Relaxed structures from a DFT study of C on Ga's site at the Ga core of the perfect 60° dislocation in GaAs (F-43m)

They can include metastable forms and reference structures, such as a clean host or a free molecule. Learned potentials proposed many of the starting structures, and made any amorphous part.

The defect in the dipole's cell (As288CGa287, charge -1), relaxed in r2SCAN:
576
Lattice="18.9511 -19.7375 -0.8986 22.6495 19.7375 0.508 0 0 16.0337" pbc="T T T"
As 24.783 -0.422 -0.217
As 23.016 -3.706 0.012
Ga 18.333 -2.888 0
Ga 25.32 -2.852 0.012
Ga 23.181 -6.166 0.14
As 16.096 -3.769 0.087
As 20.635 -16.857 0.208
Ga 23.018 -16.026 0.206
As 23.189 -13.557 0.235
As 25.609 -10.267 0.23
Ga 20.926 -9.452 0.222
As 20.874 -6.992 0.163
As 27.965 -6.901 0.204
Ga 16.254 -6.215 0.224
As 30.359 -3.395 0.172
Ga 16.119 -16.04 0.26
As 16.279 -13.586 0.326
Ga 25.554 -12.76 0.252
Ga 18.58 -12.741 0.265
As 18.622 -10.286 0.267
Ga 27.956 -9.421 0.27
Ga 30.307 -5.949 0.267
Ga 14.032 -9.53 0.388
As 13.995 -7.097 0.39
Ga 11.649 -3.026 0.414
Ga 32.935 -2.713 0.447
As 11.142 -0.651 0.384
As 11.735 -10.363 0.514
Ga 9.476 -6.377 0.623
As 33.632 -0.33 0.629
Ga 35.982 0.408 0.639
As 7.167 -7.063 0.729
As 9.474 -3.994 0.744
As 40.445 -0.437 0.655
As 36.472 2.848 0.833
Ga 5.176 -2.862 0.876
Ga 1.207 0.442 1.044
Ga 34.404 6.95 0.961
As 5.715 -0.444 1.071
Ga 8.139 0.327 1.067
Ga 30.292 0.943 1.126
As 8.821 2.743 1.139
C 32.061 4.015 1.083
As 32.113 6.04 1.076
As 30.13 3.393 1.211
Ga 29.814 10.265 1.173
Ga 11.359 3.454 1.267
As 11.316 6.007 1.251
Ga 13.653 6.93 1.329
Ga 27.537 7.112 1.284
As 13.658 9.453 1.274
As 27.51 9.524 1.282
Ga 16.005 10.278 1.347
As 16.066 12.765 1.345
Ga 25.332 13.594 1.344
Ga 25.475 3.735 1.429
As 18.408 6.153 1.413
As 25.307 6.186 1.372
Ga 20.715 6.982 1.413
As 20.67 9.444 1.379
Ga 22.975 10.282 1.358
As 23.03 12.739 1.379
Ga 18.427 13.558 1.39
As 18.631 16.021 1.445
As 25.507 16.045 1.417
As 14.448 -0.547 1.548
As 16.258 2.834 1.469
As 23.23 2.864 1.528
Ga 18.564 3.686 1.503
Ga 21.004 16.864 1.458
Ga 16.678 0.384 1.673
As 21.357 -0.438 1.764
As 28.293 -0.247 1.801
Ga 23.613 0.421 1.753
As 19.521 -3.717 2.026
Ga 21.797 -2.878 1.986
As 26.625 -3.611 2.053
Ga 14.934 -2.935 2.072
Ga 28.962 -2.654 2.083
Ga 19.522 -16.022 2.223
Ga 22.039 -12.731 2.241
As 22.095 -10.264 2.228
Ga 24.427 -9.439 2.223
As 17.418 -7.016 2.228
As 24.399 -6.961 2.159
Ga 19.697 -6.171 2.158
Ga 26.725 -6.096 2.179
As 17.185 -16.885 2.256
As 19.708 -13.563 2.262
Ga 15.182 -12.732 2.341
As 29.12 -10.308 2.292
Ga 17.477 -9.461 2.273
As 31.478 -6.87 2.299
As 15.192 -10.301 2.375
Ga 12.869 -6.279 2.41
Ga 33.856 -6.104 2.443
As 12.753 -3.865 2.396
Ga 10.633 -9.54 2.54
As 34.02 -3.621 2.483
Ga 32.337 0.741 2.457
As 10.613 -7.14 2.596
Ga 36.456 -2.858 2.553
As 36.994 -0.433 2.665
Ga 39.363 0.414 2.669
As 32.993 3.172 2.692
Ga 6.08 -6.218 2.758
Ga 8.466 -3.1 2.791
Ga 35.355 3.803 2.774
As 6.165 -3.785 2.854
As 35.539 6.211 2.945
As 2.28 -0.413 3.043
As 9.055 -0.732 3.093
Ga 4.656 0.433 3.075
As 5.2 2.863 3.107
Ga 7.65 3.621 3.138
Ga 30.985 7.034 3.088
As 30.978 9.453 3.125
Ga 28.833 3.972 3.235
As 7.76 6.115 3.162
Ga 10.139 6.899 3.234
As 12.671 2.705 3.312
As 28.678 6.363 3.283
Ga 12.489 10.336 3.255
Ga 26.387 10.322 3.302
As 26.425 12.753 3.337
Ga 13.151 0.233 3.431
As 26.661 2.941 3.426
Ga 14.993 3.638 3.429
As 14.881 6.125 3.357
As 21.883 6.16 3.426
Ga 17.21 6.969 3.403
Ga 24.162 7.006 3.378
As 17.182 9.447 3.361
As 24.112 9.457 3.358
Ga 19.512 10.265 3.383
As 19.576 12.73 3.393
Ga 21.905 13.564 3.394
Ga 24.438 16.891 3.438
As 19.777 2.859 3.535
Ga 22.056 3.704 3.512
As 22.105 16.022 3.454
As 17.898 -0.445 3.728
Ga 20.159 0.411 3.727
Ga 27.061 0.519 3.729
As 24.831 -0.406 3.797
As 23.026 -3.697 4.019
Ga 18.339 -2.88 4.009
Ga 25.333 -2.844 4.015
Ga 23.185 -6.161 4.146
As 16.102 -3.756 4.096
As 20.632 -16.858 4.218
Ga 16.037 -16.041 4.238
Ga 23.016 -16.026 4.216
As 23.187 -13.558 4.244
As 25.609 -10.268 4.237
Ga 20.923 -9.451 4.228
As 20.876 -6.989 4.17
As 27.962 -6.901 4.206
Ga 16.267 -6.196 4.233
As 30.335 -3.396 4.164
As 16.26 -13.588 4.332
Ga 25.553 -12.76 4.259
Ga 18.568 -12.745 4.271
As 18.617 -10.287 4.272
Ga 27.955 -9.422 4.274
Ga 30.302 -5.954 4.265
Ga 14.066 -9.486 4.397
As 14.012 -7.063 4.399
Ga 11.65 -3.029 4.421
Ga 32.858 -2.647 4.44
As 11.144 -0.653 4.393
As 11.783 -10.295 4.523
As 33.385 -0.179 4.54
Ga 9.478 -6.382 4.629
Ga 35.832 0.452 4.624
As 7.172 -7.081 4.727
As 40.439 -0.437 4.663
As 9.476 -3.998 4.75
As 36.34 2.879 4.786
Ga 5.178 -2.863 4.885
Ga 32.114 3.97 4.939
Ga 34.438 7.037 4.973
As 5.719 -0.445 5.079
Ga 8.141 0.327 5.075
Ga 1.204 0.442 5.052
As 8.821 2.743 5.148
As 32.127 6.354 5.085
As 29.89 3.134 5.222
Ga 29.827 10.24 5.166
Ga 11.36 3.455 5.277
As 11.316 6.008 5.259
Ga 13.654 6.931 5.336
Ga 27.543 7.106 5.307
As 13.658 9.454 5.28
As 27.517 9.517 5.293
As 16.067 12.771 5.349
Ga 25.489 3.746 5.432
As 18.409 6.153 5.423
As 25.309 6.191 5.386
Ga 20.716 6.982 5.425
As 20.672 9.443 5.39
Ga 16.004 10.281 5.354
Ga 22.977 10.28 5.371
As 23.032 12.737 5.39
Ga 18.429 13.563 5.398
Ga 25.334 13.592 5.358
As 25.51 16.043 5.428
As 16.26 2.836 5.479
As 23.242 2.868 5.528
Ga 18.566 3.686 5.513
As 18.628 16.025 5.452
Ga 21.002 16.864 5.466
As 14.449 -0.544 5.558
Ga 16.678 0.386 5.685
As 21.368 -0.435 5.771
As 28.262 -0.351 5.791
Ga 23.627 0.425 5.756
As 19.526 -3.714 6.034
Ga 21.803 -2.876 5.995
As 26.61 -3.645 6.066
Ga 14.936 -2.931 6.082
Ga 28.959 -2.755 6.115
Ga 30.259 0.9 6.055
As 17.134 -16.876 6.24
Ga 19.489 -16.024 6.215
Ga 22.03 -12.735 6.247
As 22.089 -10.268 6.235
Ga 24.421 -9.448 6.23
As 17.422 -7.014 6.236
As 24.391 -6.972 6.167
Ga 19.701 -6.169 6.167
Ga 26.719 -6.124 6.189
As 19.696 -13.566 6.268
As 29.119 -10.307 6.298
Ga 17.481 -9.46 6.284
As 31.477 -6.865 6.3
Ga 15.171 -12.733 6.354
As 15.197 -10.299 6.385
Ga 12.872 -6.27 6.422
Ga 33.85 -6.079 6.431
As 12.754 -3.857 6.407
As 34.005 -3.58 6.455
Ga 36.445 -2.839 6.549
Ga 10.639 -9.529 6.553
As 10.616 -7.13 6.608
As 36.931 -0.404 6.629
Ga 39.324 0.423 6.652
Ga 32.57 0.733 6.716
Ga 6.084 -6.228 6.76
Ga 8.468 -3.103 6.798
As 6.169 -3.792 6.859
Ga 35.426 3.781 6.866
As 2.285 -0.412 7.045
As 33.14 3.093 6.954
As 35.531 6.205 6.955
As 9.055 -0.734 7.1
Ga 4.659 0.43 7.082
As 5.196 2.862 7.117
Ga 7.648 3.621 7.147
Ga 30.991 7.1 7.123
As 7.759 6.115 7.169
Ga 10.139 6.899 7.241
As 30.968 9.503 7.165
As 12.673 2.707 7.321
Ga 28.773 3.91 7.255
As 28.71 6.318 7.277
Ga 12.489 10.338 7.26
Ga 26.396 10.31 7.317
As 26.429 12.744 7.347
Ga 13.149 0.234 7.439
Ga 14.996 3.639 7.439
As 14.88 6.126 7.366
As 21.886 6.158 7.437
Ga 17.21 6.968 7.411
Ga 24.165 7.003 7.395
As 17.182 9.447 7.367
As 24.117 9.454 7.369
Ga 19.512 10.265 7.392
As 19.577 12.731 7.4
Ga 21.906 13.564 7.402
Ga 24.439 16.895 7.444
As 19.785 2.859 7.542
As 26.608 2.915 7.465
Ga 22.066 3.701 7.521
As 22.106 16.023 7.459
As 17.904 -0.444 7.737
Ga 20.167 0.41 7.736
As 24.832 -0.428 7.805
Ga 27.059 0.497 7.758
As 23.023 -3.704 8.03
Ga 18.341 -2.879 8.017
Ga 25.332 -2.865 8.033
As 16.104 -3.755 8.104
As 20.604 -16.853 8.219
Ga 22.999 -16.027 8.219
As 25.605 -10.272 8.245
Ga 20.925 -9.452 8.238
As 20.875 -6.991 8.179
As 27.96 -6.913 8.218
Ga 16.269 -6.196 8.241
Ga 23.183 -6.168 8.156
As 30.342 -3.425 8.195
Ga 16.085 -16.04 8.283
As 16.263 -13.585 8.344
As 23.181 -13.559 8.25
Ga 25.549 -12.764 8.267
Ga 18.568 -12.743 8.282
As 18.62 -10.286 8.283
Ga 27.953 -9.43 8.284
Ga 30.304 -5.977 8.279
Ga 14.066 -9.486 8.405
As 14.014 -7.063 8.408
Ga 11.649 -3.025 8.432
As 11.143 -0.65 8.402
As 11.784 -10.298 8.533
Ga 32.886 -2.718 8.479
Ga 9.477 -6.378 8.641
As 40.433 -0.427 8.64
As 7.167 -7.063 8.748
As 33.509 -0.295 8.69
Ga 35.916 0.442 8.677
As 9.476 -3.994 8.762
Ga 5.183 -2.873 8.893
As 36.421 2.87 8.861
Ga 1.198 0.445 9.043
Ga 34.438 7.032 8.987
As 5.72 -0.452 9.087
Ga 8.141 0.324 9.083
Ga 32.124 3.944 9.065
As 32.13 6.337 9.097
As 8.822 2.741 9.155
As 29.894 3.098 9.247
Ga 29.815 10.267 9.196
Ga 11.36 3.454 9.284
As 11.316 6.008 9.267
Ga 13.653 6.932 9.344
Ga 27.569 7.057 9.309
As 13.657 9.455 9.286
As 27.524 9.483 9.301
As 16.063 12.779 9.341
As 18.409 6.152 9.431
As 25.317 6.179 9.396
Ga 20.716 6.98 9.434
As 20.673 9.442 9.397
Ga 16.002 10.287 9.353
Ga 22.978 10.278 9.379
As 23.034 12.736 9.397
Ga 18.425 13.569 9.398
Ga 25.334 13.599 9.361
As 18.625 16.035 9.444
As 25.51 16.046 9.433
As 16.266 2.837 9.488
As 23.23 2.857 9.55
Ga 18.575 3.686 9.524
Ga 25.471 3.731 9.479
Ga 21 16.872 9.466
As 14.448 -0.544 9.565
Ga 16.677 0.386 9.691
As 21.375 -0.438 9.779
As 28.284 -0.361 9.815
Ga 23.639 0.415 9.776
As 19.524 -3.716 10.043
Ga 21.801 -2.88 10.006
As 26.611 -3.653 10.083
Ga 14.936 -2.931 10.09
Ga 28.962 -2.767 10.138
Ga 30.298 0.867 10.11
Ga 19.498 -16.023 10.244
As 22.089 -10.269 10.245
Ga 24.421 -9.45 10.241
As 17.421 -7.015 10.245
As 24.39 -6.975 10.177
Ga 19.699 -6.171 10.176
Ga 26.719 -6.13 10.201
As 17.15 -16.875 10.29
As 19.7 -13.565 10.278
Ga 22.032 -12.735 10.257
As 29.118 -10.312 10.308
Ga 17.48 -9.462 10.294
As 31.478 -6.88 10.316
Ga 15.17 -12.735 10.366
As 15.197 -10.301 10.393
Ga 12.871 -6.272 10.43
Ga 33.859 -6.117 10.446
As 12.754 -3.859 10.415
As 34.032 -3.637 10.481
Ga 10.637 -9.533 10.561
As 10.615 -7.133 10.618
Ga 36.468 -2.856 10.563
As 37.025 -0.429 10.647
Ga 39.381 0.422 10.66
Ga 6.084 -6.231 10.786
Ga 8.466 -3.103 10.809
Ga 32.612 0.718 10.781
As 6.167 -3.794 10.877
Ga 35.419 3.775 10.904
As 2.277 -0.41 11.043
As 35.531 6.201 10.97
As 9.053 -0.734 11.111
Ga 4.654 0.431 11.083
As 5.194 2.862 11.115
As 33.135 3.085 11.093
Ga 7.647 3.62 11.15
Ga 30.988 7.092 11.125
As 7.757 6.113 11.176
Ga 10.138 6.896 11.249
As 30.967 9.495 11.177
As 12.671 2.706 11.328
Ga 28.81 3.848 11.334
As 28.721 6.272 11.294
Ga 12.488 10.329 11.271
Ga 26.391 10.321 11.304
As 26.425 12.752 11.348
Ga 13.148 0.232 11.448
Ga 14.994 3.638 11.445
As 14.879 6.127 11.374
As 21.886 6.156 11.444
Ga 17.208 6.971 11.417
Ga 24.166 6.996 11.402
As 17.179 9.45 11.369
As 24.117 9.45 11.377
Ga 19.51 10.267 11.395
As 19.574 12.733 11.4
Ga 21.903 13.568 11.404
Ga 24.438 16.896 11.449
As 26.621 2.895 11.492
Ga 22.076 3.699 11.548
As 22.104 16.027 11.46
As 19.791 2.86 11.558
As 17.9 -0.445 11.74
Ga 20.161 0.409 11.738
As 24.847 -0.429 11.82
Ga 27.092 0.476 11.806
As 23.02 -3.707 12.039
Ga 18.338 -2.881 12.025
Ga 25.329 -2.867 12.048
As 16.102 -3.757 12.112
As 20.637 -16.857 12.226
Ga 23.018 -16.027 12.226
Ga 20.923 -9.454 12.248
As 20.873 -6.993 12.188
As 27.961 -6.912 12.231
Ga 16.266 -6.198 12.249
Ga 23.181 -6.17 12.166
As 30.354 -3.426 12.209
Ga 16.047 -16.042 12.324
As 23.188 -13.559 12.258
Ga 25.552 -12.763 12.275
Ga 18.571 -12.746 12.291
As 18.617 -10.289 12.294
As 25.607 -10.272 12.255
Ga 27.954 -9.429 12.294
Ga 30.306 -5.974 12.291
As 16.266 -13.589 12.354
Ga 14.063 -9.49 12.412
As 14.011 -7.067 12.416
Ga 11.648 -3.028 12.441
As 11.142 -0.652 12.411
As 11.78 -10.303 12.541
Ga 32.915 -2.74 12.484
Ga 9.476 -6.382 12.65
As 40.458 -0.437 12.658
As 33.639 -0.345 12.667
Ga 35.989 0.43 12.668
As 7.173 -7.088 12.768
As 9.475 -3.998 12.771
Ga 5.175 -2.861 12.9
As 36.361 2.875 12.929
Ga 34.427 7.027 12.996
As 5.711 -0.443 13.093
Ga 8.136 0.327 13.091
Ga 1.215 0.442 13.058
As 32.119 6.327 13.106
As 8.818 2.743 13.162
Ga 32.068 3.936 13.204
Ga 29.829 10.23 13.224
As 29.887 2.993 13.344
Ga 11.358 3.454 13.292
As 11.314 6.007 13.276
Ga 27.542 7.107 13.269
As 13.657 9.452 13.299
As 27.514 9.518 13.291
As 18.406 6.154 13.437
As 25.318 6.172 13.401
Ga 13.652 6.93 13.354
Ga 20.715 6.982 13.44
As 20.669 9.445 13.402
Ga 16.005 10.274 13.366
Ga 22.974 10.283 13.381
As 23.028 12.741 13.402
As 16.068 12.759 13.358
Ga 18.429 13.557 13.408
Ga 25.33 13.595 13.368
As 25.505 16.047 13.441
As 16.259 2.835 13.494
Ga 18.564 3.686 13.528
Ga 25.531 3.721 13.527
As 18.638 16.019 13.458
Ga 21.01 16.865 13.476
As 14.448 -0.547 13.574
As 23.265 2.867 13.573
Ga 16.677 0.384 13.699
As 21.361 -0.438 13.778
As 28.314 -0.353 13.848
Ga 23.62 0.418 13.77
Ga 21.798 -2.879 14.013
As 19.521 -3.717 14.051
As 26.607 -3.656 14.091
Ga 14.934 -2.935 14.099
Ga 28.951 -2.741 14.134
Ga 19.529 -16.023 14.24
Ga 24.421 -9.451 14.249
As 24.387 -6.978 14.186
Ga 19.698 -6.171 14.185
Ga 26.712 -6.127 14.211
As 17.196 -16.886 14.276
As 19.708 -13.565 14.286
Ga 22.038 -12.735 14.264
As 22.091 -10.27 14.253
As 29.119 -10.309 14.319
Ga 17.478 -9.462 14.304
As 17.419 -7.017 14.254
As 31.478 -6.873 14.33
Ga 15.186 -12.732 14.373
As 15.193 -10.301 14.403
Ga 12.869 -6.278 14.439
As 12.752 -3.863 14.425
Ga 33.863 -6.125 14.459
As 34.044 -3.651 14.493
Ga 10.635 -9.536 14.567
As 10.613 -7.138 14.628
Ga 36.477 -2.866 14.57
Ga 30.257 0.84 14.614
As 37.046 -0.445 14.662
Ga 39.396 0.411 14.677
Ga 32.611 0.636 14.683
Ga 6.079 -6.219 14.782
Ga 8.465 -3.1 14.816
As 6.163 -3.785 14.879
Ga 35.328 3.806 14.992
As 35.544 6.212 14.972
As 9.052 -0.732 15.118
As 2.278 -0.411 15.064
Ga 4.654 0.434 15.098
As 5.199 2.864 15.129
Ga 7.649 3.621 15.162
As 7.759 6.115 15.186
Ga 30.987 7.021 15.15
As 30.987 9.443 15.216
As 12.67 2.705 15.336
Ga 28.855 4.023 15.268
As 28.663 6.4 15.277
Ga 10.139 6.898 15.26
Ga 12.488 10.334 15.282
Ga 26.387 10.314 15.316
As 32.986 3.161 15.355
As 14.879 6.125 15.383
As 21.885 6.157 15.449
Ga 17.209 6.969 15.427
Ga 24.166 7.005 15.4
As 17.18 9.447 15.384
As 24.11 9.456 15.38
Ga 19.511 10.266 15.406
As 19.574 12.731 15.416
As 26.424 12.749 15.356
Ga 21.903 13.566 15.417
Ga 13.149 0.233 15.456
As 26.721 2.9 15.538
Ga 14.993 3.638 15.454
Ga 22.056 3.698 15.541
As 22.104 16.025 15.476
Ga 24.437 16.894 15.462
As 19.776 2.857 15.558
Ga 20.161 0.406 15.746
As 17.899 -0.451 15.75
Ga 27.033 0.425 15.781
